Simulation summary

According to harmonic transition-state theory on optB88-vdW//rev-vdW-DF2, the elementary step Ir(C₂H₅)F₅* + H* → IrF₅* + C₂H₆* on Ir(111) (remark: the same calculation in rev-vdW-DF2 missed its lab check on barriers; the saddle is only one stage's, and another may be higher; DFT didn't follow the whole path; further bonds break past the saddle) has a log10 of the forward rate constant in site⁻¹ s⁻¹ at 200 °C and unit coverages of 0.8, a log10 of the forward rate constant in site⁻¹ s⁻¹ at 300 °C and unit coverages of 2.9, a log10 of the forward rate constant in site⁻¹ s⁻¹ at 400 °C and unit coverages of 4.4 and a log₁₀(k_−1/s⁻¹), reverse step, per site with θ = 1 for each reacting adsorbate, T = 300 °C of 1.0.

At the harmonic transition-state theory on RPBE//rev-vdW-DF2 level, CH₃CH_ad → CH₂CH_ad + H_ad on RhSi(011) (MnP-type, Si-terminated, axes b < a < c) shows a lg(k_fwd/s⁻¹) at 200 °C of 3.4, a lg(k_fwd/s⁻¹) at 300 °C of 5.1, a lg(k_fwd/s⁻¹) at 400 °C of 6.2 and a log₁₀(k_−1/s⁻¹), reverse step, per site with θ = 1 for each reacting adsorbate, T = 300 °C of 4.1.

According to harmonic transition-state theory on optB88-vdW//rev-vdW-DF2, WO₂Cl* → WO₂* + Cl* on W(110) (remark: the same calculation in rev-vdW-DF2 missed its lab check on barriers) has a lg(k_fwd/s⁻¹) at 200 °C of 7.8, a lg(k_fwd/s⁻¹) at 300 °C of 8.6, a lg(k_fwd/s⁻¹) at 400 °C of 9.2 and a log₁₀(k_−1/s⁻¹), reverse step, per site with θ = 1 for each reacting adsorbate, T = 300 °C of 4.8.

According to harmonic transition-state theory on RPBE//rev-vdW-DF2, splitting of SiCl(CH₃)₃* into co-products SiCl(CH₃)₂* and CH₃* on the (0001) face of ruthenium (remark: only an estimate, as no saddle converged; further bonds break past the saddle; the reactant is unbound in this method, so this means little) has a lg(k_fwd/s⁻¹) at 200 °C of -4.1, a lg(k_fwd/s⁻¹) at 300 °C of -1.5 and a lg(k_fwd/s⁻¹) at 400 °C of 0.3.

At the harmonic transition-state theory on rev-vdW-DF2 level, the reaction Mo(PhEt)2* → Mo(cyclo[C(CHCH3)CHCHCHCHCH])(PhEt)* + H* on Mo(110) precovered with 1.1 PhEt per nm² (1.75 nm² cell, PhEt: ethylbenzene) (remark: this method missed its lab check on clean surfaces' barriers; may be too fast, as any rise to the separated fragments isn't counted) shows a lg(k_fwd/s⁻¹) at 200 °C of 11.8, a lg(k_fwd/s⁻¹) at 300 °C of 12.0 and a lg(k_fwd/s⁻¹) at 400 °C of 12.2.

According to harmonic transition-state theory on r2SCAN+rVV10//rev-vdW-DF2, the reaction Rh(Me-amd)(CO)* → Rh(Me-amd)* + CO* on Rh(111) (Me-amd: N,N'-dimethylacetamidinate) (remark: the same calculation in rev-vdW-DF2 missed its lab check on barriers; an earlier saddle may be higher; the slab's lower magnetic state isn't used) has a lg(k_fwd/s⁻¹) at 200 °C of 6.3, a lg(k_fwd/s⁻¹) at 300 °C of 7.6, a lg(k_fwd/s⁻¹) at 400 °C of 8.4 and a log₁₀(k_−1/s⁻¹), reverse step, per site with θ = 1 for each reacting adsorbate, T = 300 °C of 13.1.

At the harmonic transition-state theory on optB88-vdW//rev-vdW-DF2 level, the reaction CH3Br* → CH3* + Br* on Si-terminated TiSi(210) (axes b < c < a) (remark: the same calculation in rev-vdW-DF2 missed its lab check on barriers) shows a lg(k_fwd/s⁻¹) at 200 °C of 5.3, a lg(k_fwd/s⁻¹) at 300 °C of 6.6, a lg(k_fwd/s⁻¹) at 400 °C of 7.5, a log₁₀(k_−1/s⁻¹), reverse step, per site with θ = 1 for each reacting adsorbate, T = 300 °C of -2.6 and a reactive sticking coefficient at 300 °C (log10) of -1.7.

At the harmonic transition-state theory on RPBE//rev-vdW-DF2 level, cyclo[C(CCH₃)CCHCHCH]_ads → cyclo[C(CCH₃)CCCHCH]_ads + H_ads at the Ni/Si-terminated NiSi(111) surface shows a lg(k_fwd/s⁻¹) at 200 °C of 5.1, a lg(k_fwd/s⁻¹) at 300 °C of 6.5, a lg(k_fwd/s⁻¹) at 400 °C of 7.5 and a log₁₀(k_−1/s⁻¹), reverse step, per site with θ = 1 for each reacting adsorbate, T = 300 °C of 3.0.

At the harmonic transition-state theory on RPBE//rev-vdW-DF2 level, cyclo[CH₂CHCHCHCHCHCHCH]* → cyclo[CCHCH₂CHCHCHCHCH]* + H* on Cu(111) shows a lg(k_fwd/s⁻¹) at 200 °C of -1.9, a lg(k_fwd/s⁻¹) at 300 °C of 0.8, a lg(k_fwd/s⁻¹) at 400 °C of 2.7 and a log₁₀(k_−1/s⁻¹), reverse step, per site with θ = 1 for each reacting adsorbate, T = 300 °C of 7.5.

At the harmonic transition-state theory on optB88-vdW//rev-vdW-DF2 level, the reaction Ta((CH3)3CN)(NH2)* → Ta((CH3)3CN)* + NH2* on N-terminated ε-TaN(10-11) (remark: the same calculation in rev-vdW-DF2 missed its lab check on barriers) shows a lg(k_fwd/s⁻¹) at 200 °C of 3.1, a lg(k_fwd/s⁻¹) at 300 °C of 4.9, a lg(k_fwd/s⁻¹) at 400 °C of 6.1 and a log₁₀(k_−1/s⁻¹), reverse step, per site with θ = 1 for each reacting adsorbate, T = 300 °C of 7.1.

According to harmonic transition-state theory on rev-vdW-DF2, TiF₄(ads) + AlI₂(ads) → AlFI₂(ads) + TiF₃(ads) on Al-terminated γ-TiAl(110) (remark: this method missed its lab check on barriers) has a log10 of the forward rate constant in site⁻¹ s⁻¹ at 200 °C and unit coverages of 6.6, a log10 of the forward rate constant in site⁻¹ s⁻¹ at 300 °C and unit coverages of 7.8, a log10 of the forward rate constant in site⁻¹ s⁻¹ at 400 °C and unit coverages of 8.5 and a log₁₀(k_−1/s⁻¹), reverse step, per site with θ = 1 for each reacting adsorbate, T = 300 °C of 12.1.

At the harmonic transition-state theory on RPBE//rev-vdW-DF2 level, the reaction Mo(N(CH3)2)2* → Mo(CH3NCH2)(N(CH3)2)* + H* on Si-terminated hexagonal MoSi2(10-11) (remark: the barrier may be too low, as DFT didn't follow the whole path) shows a lg(k_fwd/s⁻¹) at 200 °C of 6.2, a lg(k_fwd/s⁻¹) at 300 °C of 7.4, a lg(k_fwd/s⁻¹) at 400 °C of 8.3 and a log₁₀(k_−1/s⁻¹), reverse step, per site with θ = 1 for each reacting adsorbate, T = 300 °C of 5.3.